Formula, Symmetry, System, Functional, Remark, Result
BaYAg2, P4/mmm, "(110) surface, 8.0 Å film", PBEsol, -, DOS near EF (about ±0.2 eV) 1.033 states/eV per atom
ordered Ta₂W₀.₅Mo₀.₅, "P4/mmm, #123", "(1 1 0) surface, 6.8 Å film", HSE12s+SOC, -, DOS near EF (about ±0.2 eV) 0.858 states/eV per atom
AuPdV, "I4mm, #107", "(1 1 0) surface, 13.6 Å film", r²SCAN, -, DOS near EF (about ±0.2 eV) 0.734 states/eV per atom; spin polarization around the Fermi energy 52.57 %; largest local spin magnetic moment μ_spin 2.441 Bohr magnetons
NiPdIr₂, "R-3m, #166", "(11-20) surface, 5.4 Å film", PBEsol, -, DOS near EF (about ±0.2 eV) 1.820 states/eV per atom
Ni₂PtFe₃, "Pmma, #51", "(1 0 0) surface, 5.5 Å film", PBEsol, -, DOS near EF (about ±0.2 eV) 1.028 states/eV per atom; spin polarization around the Fermi energy -58.02 %; largest local spin magnetic moment μ_spin 3.075 Bohr magnetons
Co₃ZrSc₂, "P4/mmm, #123", "(1 0 1) surface, 11.8 Å film", r2SCAN+rVV10, -, DOS near EF (about ±0.2 eV) 0.459 states/eV per atom; spin polarization around the Fermi energy 31.91 %; largest local spin magnetic moment μ_spin 1.286 Bohr magnetons
XA-type CoFe₂Si, -, "(1 1 0) surface, 5.9 Å film", r2SCAN+rVV10, -, DOS near EF (about ±0.2 eV) 0.604 states/eV per atom; spin polarization around the Fermi energy -40.51 %; largest local spin magnetic moment μ_spin 2.990 Bohr magnetons
MnAgSe₂, "P-3m1, #164", -, r2SCAN+rVV10, -, DOS near EF (about ±0.2 eV) 0.353 states/eV per atom; mean magnitude of the group velocity on the Fermi surface 4.083 10⁵ m/s; spin polarization around the Fermi energy 99.23 %; largest local spin magnetic moment μ_spin 4.147 Bohr magnetons
Al₂NiTa, "P4/mmm, #123", -, LDA, -, DOS near EF (about ±0.2 eV) 0.451 states/eV per atom; mean magnitude of the group velocity on the Fermi surface 4.375 10⁵ m/s
GeSi6C, R3m, "(11-20) surface, 7.4 Å film", MS-PBEl, -, DOS near EF (about ±0.2 eV) 0.174 states/eV per atom
GaSc₄GeC₂, "P-6m2, #187", -, PBEsol, -, DOS near EF (about ±0.2 eV) 0.436 states/eV per atom; shear modulus (VRH average) 65.05 GPa; Young's modulus (Voigt–Reuss–Hill average) 160.4 GPa; elastic constant C11 197.0 GPa; elastic constant C12 66.74 GPa; elastic constant C13 41.33 GPa
Al₃Ni₃Co, "Imm2, #44", "(1 0 0) surface, 5.3 Å film", r2SCAN+rVV10, -, DOS near EF (about ±0.2 eV) 0.572 states/eV per atom; spin polarization around the Fermi energy -17.97 %; largest local spin magnetic moment μ_spin 1.962 Bohr magnetons
W₄TaTi₃, "Cmm2, #35", "(1 0 0) surface, 7.9 Å film", PBEsol, -, DOS near EF (about ±0.2 eV) 1.177 states/eV per atom
AgAl, C2/m, "(100) surface, 4.1 Å film", vdW-DF-C09, doubtful, DOS near EF (about ±0.2 eV) 0.464 states/eV per atom
SrCaAu2Ga2, P-3m1, "(11-20) surface, 6.8 Å film", HISS, -, DOS near EF (about ±0.2 eV) 0.589 states/eV per atom
Ga₂Y₄N, "I4/mmm, #139", "(0 0 1) surface, 22.3 Å film", HSE06, -, DOS near EF (about ±0.2 eV) 0.406 states/eV per atom